DFT-PBEsol gives BiSbTe<sub>3</sub> (#10) (remark: doubtful: the gap is so narrow that the bands may be inverted) an electron effective mass of 0.09 mₑ.

TASK gives In<sub>3</sub>P<sub>2</sub>As (#21) an electron effective mass of 0.08 mₑ.

DFT (LDA) gives Nb<sub>4</sub>N<sub>4</sub>SO<sub>3</sub> (#1) (remark: doubtful) an electron effective mass of 0.64 mₑ.

DFT-PBEsol predicts that In<sub>2</sub>AlGaSe<sub>4</sub> (#5) (remark: doubtful: the gap is so narrow that the bands may be inverted) has an electron effective mass of 0.31 mₑ.

MVS gives KLiCdSe<sub>2</sub> (#119) an electron effective mass of 0.26 mₑ.

DFT-r2SCAN gives K<sub>2</sub>Li<sub>4</sub>AsSb (#25) an electron effective mass of 0.27 mₑ.

SCAN+rVV10 gives TeSeO<sub>4</sub> (#26) an electron effective mass of 0.87 mₑ.

DFT-r2SCAN predicts that AuCuGa<sub>2</sub>TeSe<sub>3</sub> (#8) (remark: doubtful: the gap is so narrow that the bands may be inverted) has an electron effective mass of 0.11 mₑ.